DFT results

non-crystalline In–Ga–Zn oxide with [In]:[Ga]:[Zn] = 2:1:1, O atom (bonded to 2 In and 1 Ga; 3.16 Å from the defect) at an O vacancy (charge 0; the missing O was bonded to 1 In, 1 Ga and 2 Zn; nearest metals In at 1.5 Å, Ga at 1.8 Å, Zn at 1.8 Å, Zn at 2.8 Å and Ga at 3.7 Å) by HSE06 on r2SCAN geometries (remark: such values missed their lab check; a learned potential made the glass) → oxygen-17 quadrupolar coupling C_Q 4.78 MHz
a-InGaZnO4 obtained at a quenching rate of 270 K ps⁻¹, O atom (neighbours Ga at 1.87 Å (which has 5 O), In at 2.05 Å (5 O), In at 2.14 Å (6 O); 1.94 Å from the defect) at an O vacancy (charge +2; the missing O was bonded to 3 In; nearest metals In at 2.3 Å, In at 2.5 Å, In at 2.7 Å, In at 3.2 Å and Ga at 3.5 Å) by r²SCAN (remark: such values missed their lab check; a learned potential made the glass) → oxygen-17 quadrupolar coupling C_Q -4.76 MHz, EFG tensor asymmetry 0.73
non-crystalline In–Ga–Zn oxide with [In]:[Ga]:[Zn] = 4:1:1, O atom (bonded to 3 In at 2.04 to 2.17 Å), defect-free, melt-quenched sample 3 by LAK on r2SCAN geometries (remark: such values missed their lab check; a learned potential made the glass; the sign means little, as η is near 1) → oxygen-17 quadrupolar coupling C_Q -3.88 MHz
amorphous form of In2O3, O atom (bonded to 3 In; 3.85 Å from the defect) at an O vacancy holding one H (charge +1; as H on metal; the missing O was bonded to 3 In; nearest metals In at 1.9 Å, In at 2.0 Å, In at 2.9 Å, In at 3.6 Å and In at 3.7 Å) by r²SCAN (remark: such values missed their lab check; a learned potential made the glass) → oxygen-17 quadrupolar coupling C_Q 4.91 MHz, EFG tensor asymmetry 0.66
amorphous oxide of In and Zn in the atomic ratio 1:5, O atom (bonded to 1 In and 3 Zn at 1.90 to 2.30 Å), defect-free, melt-quenched sample 1 by LAK on r2SCAN geometries (remark: such values missed their lab check; a learned potential made the glass) → oxygen-17 quadrupolar coupling C_Q -1.92 MHz
amorphous oxide of Ga and Zn in the atomic ratio 1:2, O atom (bonded to 1 Ga and 2 Zn; 2.95 Å from the defect) at interstitial H (charge -1; as H on metal; nearest metals Ga at 1.6 Å, Zn at 1.8 Å, Zn at 2.8 Å, Ga at 2.9 Å and Ga at 2.9 Å) by r²SCAN (remark: such values missed their lab check; a learned potential made the glass; usually not the lowest form at this charge; the sign means little, as η is near 1) → oxygen-17 quadrupolar coupling C_Q 4.21 MHz, EFG tensor asymmetry 0.98
amorphous In-Ga-Zn oxide (In:Ga:Zn = 2:2:1), O atom (bonded to 3 Ga; 3.01 Å from the defect) at interstitial H (charge +1; as a hydroxyl; nearest metals Ga at 2.4 Å, Ga at 2.4 Å, In at 2.9 Å, In at 3.1 Å and Ga at 3.1 Å) by r²SCAN (remark: such values missed their lab check; a learned potential made the glass) → oxygen-17 quadrupolar coupling C_Q 4.31 MHz, EFG tensor asymmetry 0.42
non-crystalline In–Ga–Zn oxide with [In]:[Ga]:[Zn] = 1:3:6, O atom (bonded to 1 Ga and 2 Zn; 3.27 Å from the defect) at an O vacancy (charge 0; the missing O was bonded to 1 Ga and 2 Zn; nearest metals Ga at 1.5 Å, Zn at 1.6 Å, Zn at 2.6 Å, Ga at 2.9 Å and Zn at 3.7 Å) by LAK on r2SCAN geometries (remark: such values missed their lab check; a learned potential made the glass; includes a lasting rearrangement of the glass) → oxygen-17 quadrupolar coupling C_Q 3.53 MHz
non-crystalline In–Ga–Zn oxide with [In]:[Ga]:[Zn] = 4:2:3, O atom (bonded to 3 In and 1 Zn at 1.94 to 2.35 Å), defect-free, melt-quenched sample 6 by LAK on r2SCAN geometries (remark: such values missed their lab check; a learned potential made the glass) → oxygen-17 quadrupolar coupling C_Q 0.99 MHz
non-crystalline In–Ga–Zn oxide with [In]:[Ga]:[Zn] = 1:3:2, O atom (bonded to 2 Ga and 1 Zn at 1.81 to 2.05 Å), defect-free, melt-quenched sample 2 by LAK on r2SCAN geometries (remark: such values missed their lab check; a learned potential made the glass; the sign means little, as η is near 1) → oxygen-17 quadrupolar coupling C_Q 4.08 MHz
amorphous In-Ga-Zn oxide (In:Ga:Zn = 1:1:2), O atom (bonded to 1 Ga and 3 Zn at 1.87 to 2.13 Å), defect-free, quenched sample 5 by LAK on r2SCAN geometries (remark: such values missed their lab check; a learned potential made the glass) → oxygen-17 quadrupolar coupling C_Q 3.39 MHz
non-crystalline In–Ga–Zn oxide with [In]:[Ga]:[Zn] = 3:1:2, O atom (bonded to 3 In and 1 Zn; to 2 In and 1 Zn without the defect; 2.89 Å from the defect) at an O vacancy (charge +2; the missing O was bonded to 1 In and 3 Zn; nearest metals Zn at 2.2 Å, In at 2.3 Å, Zn at 2.5 Å, Zn at 2.5 Å and Zn at 3.4 Å) by LAK on r2SCAN geometries (remark: such values missed their lab check; a learned potential made the glass) → oxygen-17 quadrupolar coupling C_Q 3.42 MHz
amorphous In-Ga-Zn oxide (In:Ga:Zn = 3:1:1), O atom (bonded to 1 In and 2 Ga; 2.86 Å from the defect) at interstitial H (charge -1; as a hydroxyl; nearest metals Ga at 2.4 Å, Zn at 2.7 Å, Ga at 2.8 Å, Zn at 2.8 Å and Zn at 3.0 Å) by HSE06 on r2SCAN geometries (remark: such values missed their lab check; a learned potential made the glass; it may ionize in a larger cell; metals trap two of the electrons, and in HSE06 such forms are almost never as stable as charge +1; includes a lasting rearrangement of the glass) → oxygen-17 quadrupolar coupling C_Q 5.98 MHz
non-crystalline In–Ga–Zn oxide with [In]:[Ga]:[Zn] = 5:1:3, O atom (bonded to 2 In and 2 Zn; 3.24 Å from the defect) at an O vacancy holding one H (charge +1; as H on metal; the missing O was bonded to 3 In and 1 Ga; nearest metals Ga at 1.8 Å, In at 2.2 Å, In at 2.3 Å, In at 2.3 Å and In at 3.4 Å) by LAK on r2SCAN geometries (remark: such values missed their lab check; a learned potential made the glass) → oxygen-17 quadrupolar coupling C_Q -2.82 MHz
non-crystalline In–Ga–Zn oxide with [In]:[Ga]:[Zn] = 1:2:1, O atom (bonded to 2 In and 1 Ga; 3.74 Å from the defect) at an O vacancy (charge 0; the missing O was bonded to 1 In and 2 Ga; nearest metals Ga at 1.4 Å, In at 1.7 Å, Ga at 2.9 Å, Zn at 3.3 Å and Ga at 3.4 Å) by LAK on r2SCAN geometries (remark: such values missed their lab check; a learned potential made the glass) → oxygen-17 quadrupolar coupling C_Q 6.72 MHz
non-crystalline In–Ga–Zn oxide with [In]:[Ga]:[Zn] = 1:1:4, O atom (bonded to 1 In, 1 Ga and 1 Zn; 3.54 Å from the defect) at an O vacancy holding one H (charge -1; as H on metal; the missing O was bonded to 1 Ga and 2 Zn; nearest metals Ga at 1.9 Å, Zn at 2.0 Å, Zn at 2.5 Å, Zn at 3.5 Å and Zn at 3.6 Å) by r²SCAN (remark: such values missed their lab check; a learned potential made the glass; metals trap two of the electrons, and in HSE06 such forms are almost never as stable as charge +1; includes a lasting rearrangement of the glass) → oxygen-17 quadrupolar coupling C_Q 5.32 MHz, EFG tensor asymmetry 0.41
amorphous In-Zn oxide (In:Zn = 1:3), O atom (bonded to 4 Zn; 2.38 Å from the defect) at interstitial H (charge +1; as a hydroxyl; nearest metals Zn at 2.2 Å, Zn at 2.3 Å, In at 2.7 Å, In at 2.8 Å and Zn at 2.9 Å) by r²SCAN (remark: such values missed their lab check; a learned potential made the glass) → oxygen-17 quadrupolar coupling C_Q 2.04 MHz, EFG tensor asymmetry 0.74
non-crystalline In–Ga–Zn oxide with [In]:[Ga]:[Zn] = 5:1:6, O atom (bonded to 1 In and 3 Zn; 2.60 Å from the defect) at an O vacancy holding one H (charge +1; as H on metal; the missing O was bonded to 1 In and 3 Zn; nearest metals Zn at 1.8 Å, In at 2.1 Å, Zn at 2.4 Å, Zn at 2.4 Å and In at 3.6 Å) by r²SCAN (remark: such values missed their lab check; a learned potential made the glass) → oxygen-17 quadrupolar coupling C_Q 3.89 MHz, EFG tensor asymmetry 0.53
amorphous oxide of Ga and Zn in the atomic ratio 5:1, O atom (bonded to 2 Ga and 1 Zn at 1.85 to 2.04 Å), defect-free, melt-quenched sample 2 by LAK on r2SCAN geometries (remark: such values missed their lab check; a learned potential made the glass; the sign means little, as η is near 1) → oxygen-17 quadrupolar coupling C_Q 3.96 MHz
amorphous In-Ga oxide (In:Ga = 1:2), O atom (bonded to 2 In and 1 Ga; to 2 In and 2 Ga without the defect; 2.69 Å from the defect) at interstitial H (charge +1; as a hydroxyl; nearest metals Ga at 2.3 Å, In at 2.5 Å, Ga at 2.7 Å, Ga at 2.8 Å and In at 3.1 Å) by LAK on r2SCAN geometries (remark: such values missed their lab check; a learned potential made the glass) → oxygen-17 quadrupolar coupling C_Q 4.81 MHz
amorphous oxide of In and Ga in the atomic ratio 1:5, O atom (bonded to 2 In and 2 Ga; 3.35 Å from the defect) at interstitial H (charge -1; as a hydroxyl; nearest metals Ga at 2.5 Å, Ga at 2.5 Å, Ga at 2.7 Å, Ga at 3.0 Å and Ga at 3.1 Å) by LAK on r2SCAN geometries (remark: such values missed their lab check; a learned potential made the glass; metals trap two of the electrons, and in HSE06 such forms are almost never as stable as charge +1; includes a lasting rearrangement of the glass) → oxygen-17 quadrupolar coupling C_Q 2.16 MHz
amorphous In-Ga oxide (In:Ga = 3:1), O atom (bonded to 2 In and 1 Ga; 3.50 Å from the defect) at an O vacancy holding one H (charge -1; as H on metal; the missing O was bonded to 3 In and 1 Ga; nearest metals Ga at 1.3 Å, In at 1.7 Å, In at 2.6 Å, In at 2.6 Å and In at 3.7 Å) by HSE06 on r2SCAN geometries (remark: such values missed their lab check; a learned potential made the glass; metals trap two of the electrons, and in HSE06 such forms are almost never as stable as charge +1) → oxygen-17 quadrupolar coupling C_Q 5.85 MHz